Computed values

## LiScBr4 (P2/c)
DD-r2SCANH with spin-orbit coupling results
calculated Eg: 5.03 eV

## Li3Ni2F9 (P1)
r2SCAN+U results
E_form: -2.41 eV per atom

## Li2SnN2 (P-3m1)
r2SCAN+rVV10 results
density: 5.38 g/cm^3
energy relative to competing phases: -81 meV per atom
energy of cohesion: 3.69 eV per atom

## SrCaBiH (P4/nmm)
HSE06 results
calculated minimum direct band gap: 1.67 eV

## Cu7Mn2O8 (C2/m)
the learned potential PET-OMATPES, at its own relaxed structure and not DFT's results
MLIP-relaxed volume: 12.34 Å³ per atom
MLFF formation energy at the MLFF-optimized geometry: -1.055 eV per atom
E_hull (ML potential only, no DFT relaxation): 24 meV per atom

## Y5Fe2Te2 (Cmcm)
r2SCAN results
E_form: -0.70 eV per atom

## Ba3Au2O6 (Pmmm)
DD-r2SCANH with spin-orbit coupling results
DD-r2SCANH minimum direct gap minus fundamental gap: 0.32 eV

## TiCl3 (Pm-3m)
rev-vdW-DF2 results
density: 2.34 g/cm^3
energy relative to competing phases: 189 meV per atom
total DOS at the Fermi energy: 0.54 per eV per atom
experimental value: TiCl3 (hexagonal): density 2.64 g/cm³ (298 K)

## AgAuS (C2/m)
r2SCAN+rVV10 results
compression modulus: 48 GPa

## CsMnH3 (P63/mmc)
r2SCAN+rVV10 results
magnetization M: 0.00 μB/atom

## Ca5In2Te3Cl10 (R-3m)
r2SCAN+rVV10 results
average volume per atom: 28.6 Å³ per atom

## YFe2Co3 (P6/mmm)
r2SCAN results
magnetization M: 1.60 μB/atom

## Si8SbAs (R3m)
r2SCAN+rVV10 results
density: 3.15 g/cm^3
energy relative to competing phases: 48 meV per atom
energy of cohesion: 4.41 eV per atom

## LiBaH3 (Pm-3m)
G0W0 from r2SCAN, before the exciton results
calculated G0W0 band gap without excitonic effects: 4.26 eV

## FeS2O6F2 (C2), gap: HSE06, wavelength: 589, thickness: 500
r2SCAN+U with independent particles and HSE06's gap results
electronic contribution to the relative permittivity at the independent-particle level: 2.43

## Fe2F5·2H2O (Imma)
r2SCAN+U results
calculated Eg: 0.86 eV